First-principles data

## amorphous InZnO_x (In/Zn = 5/1), O atom (bonded to 3 In and 1 Zn; 3.64 Å from the defect) at interstitial H (charge +1; as a hydroxyl; nearest metals Zn at 2.3 Å, In at 2.4 Å, In at 2.4 Å, In at 2.6 Å and In at 3.7 Å)
LAK on r²SCAN geometries results
remark: such values missed their lab check; a learned potential made the glass
¹⁷O quadrupole coupling C_Q (eQV_zz/h): 2.49 MHz

## amorphous In-Ga oxide (In:Ga = 3:1), O atom (neighbours Ga at 1.79 Å (which has 4 O), In at 2.09 Å (6 O), In at 2.17 Å (5 O); 2.4 Å from the defect) at interstitial H (charge -1; as H on metal; nearest metals In at 1.7 Å, In at 2.1 Å, In at 2.9 Å, Ga at 3.0 Å and In at 3.6 Å)
DFT (r2SCAN) results
remark: such values missed their lab check; a learned potential made the glass; usually not the lowest form at this charge; includes a lasting rearrangement of the glass
¹⁷O quadrupole coupling C_Q (eQV_zz/h): 5.19 MHz
η (EFG): 0.60

## amorphous InGaO_x (In/Ga = 1/5), O atom (bonded to 1 In and 3 Ga at 1.82 to 2.28 Å), defect-free, melt-quenched sample 7
r²SCAN with semicore states results
remark: such values missed their lab check; a learned potential made the glass; the sign means little, as η is near 1
¹⁷O quadrupole coupling C_Q (eQV_zz/h): 4.29 MHz

## amorphous In-Zn oxide (In:Zn = 1:1), O atom (bonded to 1 In and 3 Zn; 3.05 Å from the defect) at an O vacancy holding one H (charge +1; as H on metal; the missing O was bonded to 1 In and 2 Zn; nearest metals Zn at 1.8 Å, In at 2.1 Å, Zn at 2.4 Å, Zn at 3.4 Å and Zn at 3.5 Å)
LAK on r²SCAN geometries results
remark: such values missed their lab check; a learned potential made the glass; the structure isn't a minimum in HSE06
¹⁷O quadrupole coupling C_Q (eQV_zz/h): -1.12 MHz

## low-density a-InGaZnO₄ (ρ = 5.53 g/cm³), O atom (bonded to 2 Ga and 1 Zn; 2.80 Å from the defect) at two interstitial H from a split H2 (charge 0; as one H on metal and a hydroxyl; the metals nearest to either H are Zn at 1.6 Å, Ga at 2.4 Å, Zn at 2.5 Å, Ga at 2.6 Å and Zn at 2.7 Å)
DFT (r2SCAN) results
remark: such values missed their lab check; a learned potential made the glass
¹⁷O quadrupole coupling C_Q (eQV_zz/h): -4.94 MHz
η (EFG): 0.25

## amorphous In-Ga-Zn oxide (In:Ga:Zn = 3:2:1), O atom (bonded to 4 In; to 3 In without the defect; 2.81 Å from the defect) at an O vacancy holding one H (charge -1; as H on metal; the missing O was bonded to 2 In, 1 Ga and 1 Zn; nearest metals Ga at 1.9 Å, Zn at 2.1 Å, In at 2.2 Å, In at 2.4 Å and In at 3.6 Å)
HSE06 on r²SCAN geometries results
remark: such values missed their lab check; a learned potential made the glass; it may ionize in a larger cell; metals trap two of the electrons, and in HSE06 such forms are almost never as stable as charge +1
¹⁷O quadrupole coupling C_Q (eQV_zz/h): 3.62 MHz

## amorphous InZnO_x (In/Zn = 2/1), O atom (bonded to 3 In and 1 Zn; 3.44 Å from the defect) at interstitial H (charge -1; as a hydroxyl; nearest metals In at 2.5 Å, Zn at 2.5 Å, In at 2.6 Å, In at 2.7 Å and In at 3.0 Å)
DFT (r2SCAN) results
remark: such values missed their lab check; a learned potential made the glass; it may ionize in a larger cell; metals trap two of the electrons, and in HSE06 such forms are almost never as stable as charge +1; the sign means little, as η is near 1
¹⁷O quadrupole coupling C_Q (eQV_zz/h): 1.30 MHz
η (EFG): 0.99

## amorphous In-Ga-Zn oxide (In:Ga:Zn = 3:1:1), O atom (neighbours In at 2.03 Å (which has 5 O), In at 2.04 Å (5 O), In at 2.16 Å (6 O); 3.88 Å from the defect) at an O vacancy (charge 0; the missing O was bonded to 1 In and 2 Ga; nearest metals In at 1.4 Å, Ga at 1.8 Å, Ga at 2.3 Å, In at 3.5 Å and In at 3.5 Å)
HSE06 on r²SCAN geometries results
remark: such values missed their lab check; a learned potential made the glass; it may ionize in a larger cell
¹⁷O quadrupole coupling C_Q (eQV_zz/h): 6.11 MHz
η (EFG): 0.09

## amorphous GaZnO_x (Ga/Zn = 2/1), O atom (bonded to 2 Ga and 1 Zn at 1.79 to 1.96 Å), defect-free, melt-quenched sample 4
LAK on r²SCAN geometries results
remark: such values missed their lab check; a learned potential made the glass
¹⁷O quadrupole coupling C_Q (eQV_zz/h): 5.05 MHz

## a-In–Ga–Zn–O with cation ratio In:Ga:Zn = 1:4:1, O atom (bonded to 1 In, 1 Ga and 1 Zn; 3.51 Å from the defect) at an O vacancy holding two H (charge +2; as one H on metal and a hydroxyl; the missing O was bonded to 2 Ga and 1 Zn; nearest metals Ga at 1.9 Å, Ga at 2.2 Å, Zn at 2.6 Å, Ga at 3.0 Å and Ga at 3.6 Å)
DFT (r2SCAN) results
remark: such values missed their lab check; a learned potential made the glass
¹⁷O quadrupole coupling C_Q (eQV_zz/h): 5.82 MHz
η (EFG): 0.44

## amorphous Ga-Zn oxide (Ga:Zn = 1:2), O atom (bonded to 4 Zn; 3.58 Å from the defect) at interstitial H (charge -1; as a hydroxyl; nearest metals Zn at 2.5 Å, Ga at 2.5 Å, Zn at 2.6 Å, Zn at 2.7 Å and Zn at 3.0 Å)
LAK on r²SCAN geometries results
remark: such values missed their lab check; a learned potential made the glass; metals trap two of the electrons, and in HSE06 such forms are almost never as stable as charge +1; includes a lasting rearrangement of the glass
¹⁷O quadrupole coupling C_Q (eQV_zz/h): -2.50 MHz

## amorphous GaZnO_x (Ga/Zn = 5/1), O atom (bonded to 3 Ga; 2.63 Å from the defect) at interstitial H (charge -1; as H on metal; nearest metals Ga at 1.5 Å, Ga at 2.4 Å, Ga at 2.6 Å, Ga at 3.0 Å and Ga at 3.1 Å)
LAK on r²SCAN geometries results
remark: such values missed their lab check; a learned potential made the glass; usually not the lowest form at this charge
¹⁷O quadrupole coupling C_Q (eQV_zz/h): 5.58 MHz

## a-In–Ga–Zn–O with cation ratio In:Ga:Zn = 5:1:3, O atom (bonded to 2 In and 1 Zn; 1.72 Å from the defect) at interstitial H (charge +1; as a hydroxyl; nearest metals Zn at 2.3 Å, Zn at 2.4 Å, Zn at 2.6 Å, In at 2.8 Å and Zn at 3.0 Å)
LAK on r²SCAN geometries results
remark: such values missed their lab check; a learned potential made the glass
¹⁷O quadrupole coupling C_Q (eQV_zz/h): 3.02 MHz

## a-In–Ga–Zn–O with cation ratio In:Ga:Zn = 10:1:1, O atom (bonded to 3 In at 2.02 to 2.12 Å), defect-free, melt-quenched sample 7
r²SCAN with semicore states results
remark: such values missed their lab check; a learned potential made the glass
¹⁷O quadrupole coupling C_Q (eQV_zz/h): 5.20 MHz

## amorphous InGaO_x (In/Ga = 1/1), O atom (bonded to 4 In and 1 Ga; 2.93 Å from the defect) at an O vacancy holding one H (charge -1; as H on metal; the missing O was bonded to 4 In; nearest metals In at 2.0 Å, In at 2.1 Å, In at 2.3 Å, In at 2.4 Å and In at 3.8 Å)
LAK on r²SCAN geometries results
remark: such values missed their lab check; a learned potential made the glass; it may ionize in a larger cell; metals trap two of the electrons, and in HSE06 such forms are almost never as stable as charge +1; the sign means little, as η is near 1
¹⁷O quadrupole coupling C_Q (eQV_zz/h): 1.77 MHz

## amorphous GaZnO_x (Ga/Zn = 1/1), O atom (bonded to 2 Ga and 2 Zn; 2.81 Å from the defect) at interstitial H (charge +1; as a hydroxyl; nearest metals Zn at 2.3 Å, Zn at 2.3 Å, Ga at 2.4 Å, Zn at 2.5 Å and Ga at 3.0 Å)
LAK on r²SCAN geometries results
remark: such values missed their lab check; a learned potential made the glass
¹⁷O quadrupole coupling C_Q (eQV_zz/h): 3.53 MHz

## amorphous In-Zn oxide (In:Zn = 1:3), O atom (bonded to 2 In and 2 Zn at 1.97 to 2.25 Å), defect-free, quenched sample 7
r²SCAN with semicore states results
remark: such values missed their lab check; a learned potential made the glass
¹⁷O quadrupole coupling C_Q (eQV_zz/h): 1.58 MHz

## amorphous InZnO_x (In/Zn = 1/5), O atom (bonded to 4 Zn; 3.12 Å from the defect) at an O vacancy holding one H (charge +1; as H on metal; the missing O was bonded to 2 In and 2 Zn; nearest metals Zn at 2.0 Å, In at 2.2 Å, Zn at 2.3 Å, In at 2.4 Å and In at 2.8 Å)
HSE06 on r²SCAN geometries results
remark: such values missed their lab check; a learned potential made the glass; the sign means little, as η is near 1
¹⁷O quadrupole coupling C_Q (eQV_zz/h): -3.10 MHz

## a-In–Ga–Zn–O with cation ratio In:Ga:Zn = 1:3:6, O atom (bonded to 1 Ga and 3 Zn; 3.77 Å from the defect) at interstitial H (charge +1; as a hydroxyl; nearest metals Ga at 2.4 Å, Ga at 2.5 Å, Zn at 2.8 Å, In at 3.4 Å and Zn at 3.5 Å)
HSE06 on r²SCAN geometries results
remark: such values missed their lab check; a learned potential made the glass
¹⁷O quadrupole coupling C_Q (eQV_zz/h): 2.84 MHz

## amorphous InGaO_x (In/Ga = 1/2), O atom (bonded to 3 Ga at 1.87 to 1.93 Å), defect-free, melt-quenched sample 3
r²SCAN with semicore states results
remark: such values missed their lab check; a learned potential made the glass
¹⁷O quadrupole coupling C_Q (eQV_zz/h): 5.67 MHz

## a-Ga₂O₃, O atom (bonded to 3 Ga at 1.84 to 2.01 Å), defect-free, melt-quenched sample 6
r²SCAN with semicore states results
remark: such values missed their lab check; a learned potential made the glass
¹⁷O quadrupole coupling C_Q (eQV_zz/h): 6.10 MHz

## amorphous Ga-Zn oxide (Ga:Zn = 1:5), O atom (bonded to 4 Zn; 3.04 Å from the defect) at interstitial H (charge -1; as H on metal; nearest metals Zn at 1.7 Å, Zn at 1.7 Å, Zn at 2.2 Å, Zn at 2.8 Å and Zn at 3.4 Å)
LAK on r²SCAN geometries results
remark: such values missed their lab check; a learned potential made the glass; usually not the lowest form at this charge
¹⁷O quadrupole coupling C_Q (eQV_zz/h): 2.08 MHz

## a-In–Ga–Zn–O with cation ratio In:Ga:Zn = 1:2:1, O atom (bonded to 2 Ga and 1 Zn; 3.63 Å from the defect) at interstitial H (charge -1; as a hydroxyl; nearest metals Ga at 2.4 Å, Ga at 2.5 Å, In at 3.1 Å, Ga at 3.3 Å and Ga at 3.3 Å)
HSE06 on r²SCAN geometries results
remark: such values missed their lab check; a learned potential made the glass; metals trap two of the electrons, and in HSE06 such forms are almost never as stable as charge +1; includes a lasting rearrangement of the glass
¹⁷O quadrupole coupling C_Q (eQV_zz/h): 6.21 MHz

## amorphous In-Ga-Zn oxide (In:Ga:Zn = 1:3:2), O atom (bonded to 2 Ga and 1 Zn; 3.37 Å from the defect) at interstitial H (charge +1; as a hydroxyl; nearest metals Zn at 2.3 Å, In at 2.6 Å, Ga at 2.8 Å, Zn at 2.9 Å and Ga at 2.9 Å)
DFT (r2SCAN) results
remark: such values missed their lab check; a learned potential made the glass; includes a lasting rearrangement of the glass
¹⁷O quadrupole coupling C_Q (eQV_zz/h): -5.36 MHz
η (EFG): 0.61